1. tetragonal AlGa3P4 in #115, (001) plane strained biaxially by +1.5%: PBEsol on HSE06 bands + spin-orbit coupling directionally averaged hole mobility at 300 K 350.2 cm²/Vs, μ_h (strain-plane average, 300 K) 293.9 cm²/Vs, hole mobility μ_⊥ at 300 K (perpendicular to the strain plane) 462.9 cm²/Vs
2. orthorhombic GeHf2O8Sn in #21: SevenNet-l3i5+D3(BJ) (machine-learned potential) volume per atom 13.2 Å³/atom
3. hexagonal AsRhTi in #189: TPSS DOS within ~0.2 eV of E_F 0.607 states/eV per atom
4. tetragonal O2SbSc2 in #139: HSE DOS within ~0.2 eV of E_F 0.093 states/eV per atom
5. triclinic CaGaInS2Te2 in #1: TASK orientationally averaged effective hole mass (harmonic average) 1.625 mₑ
6. trigonal MgS3SeZn3 in #156: GLLB-SC calculated direct band gap 2.935 eV
7. monoclinic F8OW2 in #12, (001) plane strained biaxially by +3.6%: r2SCAN+rVV10 cell length b 9.001 Å, c-axis lattice parameter 6.478 Å, ρ_calc 5.013 g cm⁻³, mean nearest-neighbour (NN) spacing 1.882 Å, maximum distance from F to its first-shell neighbors 2.088 Å, lattice strain perpendicular to the (001) planes -0.696 %
8. Lu2BiSbO6 in R3, +1% biaxial strain in the (0001) plane, other dimensions held: GGA-PBEsol (remark: without LO-TO splitting) highest phonon wavenumber at q = 0 (without LO–TO splitting) 643 cm⁻¹
9. trigonal MoS5Se3V3 in #156: r2SCAN+D3(BJ) DOS within ~0.4 eV of E_F 0.200 states/eV per atom, spin polarisation of the electronic states near the Fermi level -46.91 %, largest single-site spin moment (m_max) 0.980 μB
10. tetragonal GeNbSi3W in #123: vdW-DF-cx volume per atom 14.4 Å³/atom
11. tetragonal MoZr3 in #129: DFT-LDA (remark: doubtful) DOS within ~0.2 eV of E_F 1.469 states/eV per atom
12. tetragonal Ag2CaIn in #123: AM05 (remark: doubtful) mean magnitude of the group velocity on the Fermi surface 7.554 10⁵ m/s
13. rhombohedral Ge7Si3 in #160, (0001) plane strained biaxially by +2%: GFN1-xTB (tight binding) volume per atom 24.2 Å³/atom
14. tetragonal Al3P2Sb in #119, (001) plane strained biaxially by -2%: SOGGA energy relative to the unstrained structure 6.333 meV/atom, ⟨σ_∥⟩ (tension positive) -2.232 GPa
15. rhombohedral AsCdSbSn in #160, cell parameters taken from ZnSnAsSb: HSE (remark: doubtful) calculated direct band gap 0.322 eV
16. γ′-AlNi3 in #221, (001) plane strained biaxially by -0.8%: EAM (force field) (remark: without LO-TO splitting) highest phonon wavenumber at q = 0 (without LO–TO splitting) 378 cm⁻¹